Q: What does HSE06 give for the (0 1 0) facet of Sr₃P₁₄ (P2₁/c) (top layer half a plane of SrP₂, then P, from the bulk band edges)?
A: The E_vac − E_CBM is 2.17 eV.

Task: estimate the HSE06 result for the (0 0 1) facet of CdZn₄Se₅ (I4̄m2) (top layer half a plane of Zn, then Se, Zn, Se and Cd, from the bulk band edges).
Answer: E_vac − E_CBM 3.87 eV

Task: estimate the r²SCAN+rVV10 result for the (1 0 0) facet of Zn₂Sn₂SbP₃ (C2) (top layer half a plane of SbP, then Sn, from the bulk band edges).
Answer: E_vac − E_CBM 4.35 eV

Q: What does r2SCAN give for the (1 0 0) facet of KAsOF₄ (P2₁/c) (top layer K, then F, from the bulk band edges)?
A: The E_vac − E_CBM is 2.80 eV.

Task: estimate the HSE06 result for the (010) surface of Fe2P2O7 (P-1) (ending in 2 O over Fe, from the bulk band edges).
Answer: E_vac − E_CBM 1.68 eV

Q: What does r2SCAN give for the (01-18) surface of Zn2SeS (R3m) (ending in Zn2SeS over Zn2SeS, from the bulk band edges)?
A: The E_vac − E_CBM is 3.92 eV.

Q: What does r²SCAN+rVV10 give for the (1 1 0) facet of C₈H₁₀Cl₂MnN₄O₂ (C2/c) (top layer Cl, then half a plane of H and H, from the bulk band edges)?
A: The E_vac − E_CBM is 4.10 eV.

Task: estimate the r²SCAN+rVV10 result for the (1 1 1̄) facet of CuInTeS (Cc) (top layer Cu, then Te, from the bulk band edges).
Answer: E_vac − E_CBM 4.58 eV

Q: What does HSE06 give for the (1 1 0) facet of Pd(SO₄)₂ (C2/m) (top layer O, then O and S, from the bulk band edges)?
A: The E_vac − E_CBM is 7.01 eV.

Q: What does r2SCAN give for the (0 0 1) facet of Cu₅O₂(AsO₄)₂ (P1̄) (top layer Cu, then O, from the bulk band edges)?
A: The E_vac − E_CBM is 5.48 eV.

Task: estimate the HSE06 result for the (1 1 0) facet of Ag₂HgSnSeS₃ (Cm) (top layer half a plane of Hg, then Se, from the bulk band edges).
Answer: E_vac − E_CBM 5.06 eV

Task: estimate the HSE06 result for the (1 0 0) facet of LiCaGaN₂ (P2₁/c) (top layer LiGa, then N, from the bulk band edges).
Answer: E_vac − E_CBM 0.60 eV

Task: estimate the HSE06 result for the (0 1 0) facet of Sr₃P₄ (Fdd2) (top layer SrP, then SrP₂, from the bulk band edges).
Answer: E_vac − E_CBM 2.20 eV

Q: What does HSE06 give for the (010) surface of HfTiO4 (P-1) (ending in O over O and Ti, from the bulk band edges)?
A: The E_vac − E_CBM is 3.77 eV.

Task: estimate the HSE06 result for the (0 1 1) facet of Ba₂Ca(HPO₄)₂(H₂PO₄)₂ (P2₁/c) (top layer BaHO₂, then HO, from the bulk band edges).
Answer: E_vac − E_CBM 0.50 eV

Q: What does HSE06 give for the (0 1 1) facet of ZnScInSe₃ (Cmcm) (top layer Zn, then 2 Se, from the bulk band edges)?
A: The E_vac − E_CBM is 3.22 eV.

Q: What does r²SCAN+rVV10 give for the (1 1 0) facet of BaSeF (C2/m) (top layer Ba, then F, from the bulk band edges)?
A: The E_vac − E_CBM is 1.87 eV.

Task: estimate the HSE06 result for the (1 3̄ 2) facet of Lu₄Zr₃O₁₂ (P1) (top layer Lu₄Zr₃O₁₁, then O, from the bulk band edges).
Answer: E_vac − E_CBM 0.66 eV

Q: What does r2SCAN give for the (0001) surface of SrZn(CO3)2 (R-3) (ending in half a plane of Zn over CO3, from the bulk band edges)?
A: The E_vac − E_CBM is 2.06 eV.

Task: estimate the r2SCAN result for the (01-12) surface of CaIn2HfO6 (R3) (ending in 2 O over CaHf, from the bulk band edges).
Answer: E_vac − E_CBM 2.47 eV

Q: What does HSE06 give for the (0 1 3) facet of Ag₂MgGaF₇ weberite (top layer 2 F, then F and Ag₃Ga, from the bulk band edges)?
A: The E_vac − E_CBM is 3.88 eV.

Q: What does HSE06 give for the (0 0 1) facet of CsAgBr₂ (Cmcm) (top layer CsAgBr₂, then CsAgBr₂, from the bulk band edges)?
A: The E_vac − E_CBM is 2.59 eV.

Q: What does HSE06 give for the (1 1 0) facet of cubic Dy₂O₃ (top layer DyO₂, then O, from the bulk band edges) (remark: 4f levels left out)?
A: The E_vac − E_CBM is 0.50 eV.

Task: estimate the HSE06 result for the (0 0 1) facet of Sb₈Se₉S₃ (P1̄) (top layer 2 Se, then 2 Sb and 2 Se, from the bulk band edges).
Answer: E_vac − E_CBM 4.05 eV